G₀W₀@r2SCAN (with r2SCAN's spin-orbit coupling added) predicts that CdMgSr2As2Te (R3m, no. 160) has a calculated least direct gap by G0W0 with spin-orbit coupling of 1.65 eV and a calculated excess of the least direct gap over the band gap by G0W0 with spin-orbit coupling of 0.00 eV. G₀W₀@r2SCAN (with r2SCAN's spin-orbit coupling added) predicts that BiMgCs (Pnma, no. 62) has a calculated least direct gap by G0W0 with spin-orbit coupling of 0.43 eV and a calculated excess of the least direct gap over the band gap by G0W0 with spin-orbit coupling of 0.00 eV. G₀W₀@r2SCAN (with r2SCAN's spin-orbit coupling added) gives pyrochlore Lu2Ge2O7 (Fd-3m, no. 227) a calculated least direct gap by G0W0 with spin-orbit coupling of 6.00 eV and a calculated excess of the least direct gap over the band gap by G0W0 with spin-orbit coupling of 0.16 eV. G₀W₀@r2SCAN (with r2SCAN's spin-orbit coupling added) gives 2H-WSe2 a calculated least direct gap by G0W0 with spin-orbit coupling of 1.71 eV and a calculated excess of the least direct gap over the band gap by G0W0 with spin-orbit coupling of 0.32 eV. G₀W₀@r2SCAN (with r2SCAN's spin-orbit coupling added) predicts that ordered Mg0.75Hg0.25Se0.75S0.25 (R3m, no. 160) has a calculated least direct gap by G0W0 with spin-orbit coupling of 2.93 eV and a calculated excess of the least direct gap over the band gap by G0W0 with spin-orbit coupling of 0.00 eV. G₀W₀@r2SCAN (with r2SCAN's spin-orbit coupling added) gives Sc2MgTe4 (R-3m, no. 166) a calculated least direct gap by G0W0 with spin-orbit coupling of 2.39 eV and a calculated excess of the least direct gap over the band gap by G0W0 with spin-orbit coupling of 0.70 eV. G₀W₀@r2SCAN (with r2SCAN's spin-orbit coupling added) gives Y4O4TeF2 (I4/mmm, no. 139) a calculated least direct gap by G0W0 with spin-orbit coupling of 3.68 eV and a calculated excess of the least direct gap over the band gap by G0W0 with spin-orbit coupling of 1.22 eV. G₀W₀@r2SCAN (with r2SCAN's spin-orbit coupling added) predicts that Ba3O5C (I4/mcm, no. 140) has a calculated least direct gap by G0W0 with spin-orbit coupling of 5.92 eV and a calculated excess of the least direct gap over the band gap by G0W0 with spin-orbit coupling of 0.00 eV. G₀W₀@r2SCAN (with r2SCAN's spin-orbit coupling added) gives pyrite-type MgSe2 a calculated least direct gap by G0W0 with spin-orbit coupling of 3.42 eV and a calculated excess of the least direct gap over the band gap by G0W0 with spin-orbit coupling of 0.19 eV. G₀W₀@r2SCAN (with r2SCAN's spin-orbit coupling added) gives Sn2ZnCa2O7 (Cmc21, no. 36) a calculated least direct gap by G0W0 with spin-orbit coupling of 4.34 eV and a calculated excess of the least direct gap over the band gap by G0W0 with spin-orbit coupling of 0.02 eV. G₀W₀@r2SCAN (with r2SCAN's spin-orbit coupling added) predicts that ordered ZnSe0.25S0.75 (P-43m, no. 215) has a calculated least direct gap by G0W0 with spin-orbit coupling of 3.30 eV and a calculated excess of the least direct gap over the band gap by G0W0 with spin-orbit coupling of 0.00 eV. G₀W₀@r2SCAN (with r2SCAN's spin-orbit coupling added) predicts that GeAs2O7 (P-1, no. 2) has a calculated least direct gap by G0W0 with spin-orbit coupling of 6.03 eV and a calculated excess of the least direct gap over the band gap by G0W0 with spin-orbit coupling of 0.08 eV. G₀W₀@r2SCAN (with r2SCAN's spin-orbit coupling added) gives TiHgO3 (R-3c, no. 167) a calculated least direct gap by G0W0 with spin-orbit coupling of 2.49 eV and a calculated excess of the least direct gap over the band gap by G0W0 with spin-orbit coupling of 0.00 eV. G₀W₀@r2SCAN (with r2SCAN's spin-orbit coupling added) gives Bi3SbS6 (Pm, no. 6) a calculated least direct gap by G0W0 with spin-orbit coupling of 1.30 eV and a calculated excess of the least direct gap over the band gap by G0W0 with spin-orbit coupling of 0.04 eV. G₀W₀@r2SCAN (with r2SCAN's spin-orbit coupling added) predicts that VAgRb2Se4 (Fddd, no. 70) has a calculated least direct gap by G0W0 with spin-orbit coupling of 2.41 eV and a calculated excess of the least direct gap over the band gap by G0W0 with spin-orbit coupling of 0.12 eV. G₀W₀@r2SCAN (with r2SCAN's spin-orbit coupling added) gives Bi2Ca2O7 (Imma, no. 74) a calculated least direct gap by G0W0 with spin-orbit coupling of 2.18 eV and a calculated excess of the least direct gap over the band gap by G0W0 with spin-orbit coupling of 0.00 eV. G₀W₀@r2SCAN (with r2SCAN's spin-orbit coupling added) gives Ca3GeSe2S2 (Cc, no. 9) a calculated least direct gap by G0W0 with spin-orbit coupling of 2.02 eV and a calculated excess of the least direct gap over the band gap by G0W0 with spin-orbit coupling of 0.00 eV. G₀W₀@r2SCAN (with r2SCAN's spin-orbit coupling added) gives In3SbSe3 (Pm) a calculated least direct gap by G0W0 with spin-orbit coupling of 1.19 eV and a calculated excess of the least direct gap over the band gap by G0W0 with spin-orbit coupling of 0.00 eV. G₀W₀@r2SCAN (with r2SCAN's spin-orbit coupling added) predicts that InAl2As3 (Cmc21) has a calculated least direct gap by G0W0 with spin-orbit coupling of 2.21 eV and a calculated excess of the least direct gap over the band gap by G0W0 with spin-orbit coupling of 0.00 eV.